Computed values

At the DFT-PBEsol level, CsCO (space group I4/mmm, no. 139) shows a computed band gap of 2.56 eV.